ωB97M-V/SMD//B3LYP-D4 gives the aqueous cleavage of the Si-O bond of Si(OH)2-O in the ring Si(OH)2O(SiH2O) (a cluster model of strained SiO2) by F⁻ (explicit solvation by 3 further H2O, 1 mol dm⁻³ etchant, by an associative mechanism) (remark: this method missed its lab check) a ΔE$_{el}$(separated reactants → reactant complex) of -61.4 kJ mol⁻¹, an electronic energy of the Si–F bond-forming first transition state with respect to the separated reactants of -49.5 kJ mol⁻¹, an electronic energy of the intermediate adduct with respect to the isolated reactants of -109.9 kJ mol⁻¹, an electronic energy change from the isolated reactants to transition state 2 (Si-O bond dissociation) of -103.8 kJ mol⁻¹ and an electronic energy of the post-reactive complex measured from the reactants at infinite separation of -145.5 kJ mol⁻¹.

ωB97M-V/SMD//B3LYP-D4 gives the aqueous cleavage of the Si-C bond of SiF3-CH3 (a cluster model of a low-k organosilicate) by water (1 further explicit water, in pure water, associative path) (remark: this method missed its lab check) a ΔE$_{el}$(separated reactants → reactant complex) of -11.1 kJ mol⁻¹, an electronic energy of the first transition state relative to the separated reactants (2 Si-O bonds form) of 13.8 kJ/mol, an electronic energy of the intermediate adduct with respect to the isolated reactants of 10.9 kJ mol⁻¹, an electronic energy of the second transition state (Si–C bond breaking with hydrogen transfer) with respect to the isolated reactants of 134.9 kJ mol⁻¹ and an electronic energy of the post-reactive complex measured from the reactants at infinite separation of -94.6 kJ mol⁻¹.

ωB97M-V/SMD//B3LYP-D4 gives the aqueous cleavage of the In-O bond of In(OH)2(H2O)-OGa(OH)2(H2O) (a cluster model of an oxide of In, Ga, Zn or Sn, such as IGZO or ITO) by H2O2 (keeping its O-O bond) (3 additional explicit waters, etchant concentration 1 mol/L, via initial coordination of the entering group to the metal) (remark: this method missed its lab check; includes the metal's uptake of water; the metal may hold too few waters; forms with a further bridge, which can be much lower, were left out) a ΔE$_{el}$(separated reactants → reactant complex) of -105.5 kJ mol⁻¹, an electronic energy of the In–O bond-forming first transition state with respect to the separated reactants of -95.7 kJ mol⁻¹, an electronic energy ΔE of intermediate 1 (bond unbroken, new ligand other than H₂O on the metal centre) with respect to the free reactants of -106.9 kJ mol⁻¹, a ΔE$_{elec}$ of transition state TS2 (2-fold H transfer) vs. separated reactants of -75.0 kJ mol⁻¹, a ΔE$_{el}$ of INT2 vs. separated reactants (scissile bond intact, new non-aqua ligand on the metal) of -113.5 kJ mol⁻¹ and a third-step (In–O bond scission) transition-state electronic energy relative to the reactants at infinite separation of -69.9 kJ mol⁻¹.

ωB97M-V/SMD//B3LYP-D4 predicts that the aqueous HF + H$_{3}$O⁺ etch step on SiN_x (cage cluster Si$_{4}$(NH)$_{6}$, Si-N bond broken at corner Si(NH$_{2}$)-NH, other corners H-passivated) (3 more waters included explicitly, 1 mol dm⁻³ etchant with its components already associated, proceeds directly with no adduct) (remark: this method missed its lab check) has a ΔE$_{el}$(separated reactants → reactant complex) of -97.0 kJ mol⁻¹, an electronic energy of the transition state relative to the separated reactants (Si-F forms, Si-N breaks and 2 H transfers) of -84.4 kJ/mol and an electronic energy of the post-reactive complex measured from the reactants at infinite separation of -269.0 kJ mol⁻¹.

ωB97M-V/SMD//B3LYP-D4 predicts that the aqueous reaction in which the HO$_{2}$⁻ anion oxidizes the silicon–germanium bond of the SiGe model cluster SiH(GeH$_{3}$)$_{2}$-GeH$_{3}$ (stepwise oxidation mechanism, 3 additional explicit waters, etchant concentration 1 mol/L) (remark: this method missed its lab check) has a ΔE$_{el}$(separated reactants → reactant complex) of -27.5 kJ mol⁻¹, an electronic energy of the Si–O bond-forming first transition state with respect to the separated reactants of -24.6 kJ mol⁻¹, an electronic energy of the intermediate adduct with respect to the isolated reactants of -39.4 kJ mol⁻¹, an electronic energy of the second transition state relative to the separated reactants (Ge-O forms, Si-Ge breaks and O-O breaks) of 12.0 kJ/mol and an electronic energy of the post-reactive complex measured from the reactants at infinite separation of -464.5 kJ mol⁻¹.

ωB97M-V/SMD//B3LYP-D4 gives the aqueous reaction Si(NH2)3-NHSi(OH)3 + HF2⁻ (Si–N scission, SiN_x cluster model) (3 added explicit waters, c(etchant) = 1 mol/L, along the associative path) (remark: this method missed its lab check) a ΔE$_{el}$(separated reactants → reactant complex) of -84.9 kJ mol⁻¹, an electronic energy of the Si–F bond-forming first transition state with respect to the separated reactants of -56.9 kJ mol⁻¹, a ΔE$_{elec}$ of the first intermediate (adduct) vs. separated reactants of -107.4 kJ mol⁻¹, a ΔE$_{elec}$ of transition state TS2 (2-fold H transfer) vs. separated reactants of -56.7 kJ mol⁻¹, an electronic energy of the addition intermediate Int2 relative to the separated-reactant asymptote of -114.7 kJ mol⁻¹ and an electronic energy of the third saddle point (H transfer) relative to the separated-reactant limit of -81.3 kJ mol⁻¹.

ωB97M-V/SMD//B3LYP-D4 gives aqueous-phase Si–H bond breaking induced by HF$_{2}$⁻ in the SiH(GeH$_{3}$)F–H cluster representing SiGe (explicit solvation by 3 further H2O, 1 mol dm⁻³ etchant, by an associative mechanism) (remark: this method missed its lab check) a ΔE$_{el}$(separated reactants → reactant complex) of -27.8 kJ mol⁻¹, an electronic energy of TS1 (Si–F bond formation and H transfer) relative to the separated reactants of -33.1 kJ mol⁻¹, an electronic energy of the intermediate adduct with respect to the isolated reactants of -54.8 kJ mol⁻¹, an electronic energy of transition state 2, where the silicon–hydrogen bond breaks and hydrogen is transferred, relative to infinitely separated reactants of 7.2 kJ mol⁻¹ and an electronic energy of the post-reactive complex measured from the reactants at infinite separation of -132.1 kJ mol⁻¹.

ωB97M-V/SMD//B3LYP-D4 gives the aqueous cleavage of the Si-Si bond of Si(OSiH3)(SiH3)(OH)-SiH3 (a cluster model of silicon with oxygen) by water (3 additional explicit water molecules, pure water, associative mechanism) (remark: this method missed its lab check) a ΔE$_{el}$(separated reactants → reactant complex) of -35.8 kJ mol⁻¹, an E$_{el}$(TS1) − E$_{el}$(separated reactants) for Si–O bond formation with 2 H transfers of 33.5 kJ mol⁻¹, a ΔE$_{elec}$ of the first intermediate (adduct) vs. separated reactants of 25.8 kJ mol⁻¹, a ΔE$_{el}$(TS2, Si–Si cleavage) vs. separated reactants of 39.2 kJ mol⁻¹, an electronic energy of the second intermediate (bond cleaved, new group on the central atom) relative to the separated reactants of 27.2 kJ mol⁻¹ and an electronic energy of the third saddle point (H transfer) relative to the separated-reactant limit of 36.0 kJ mol⁻¹.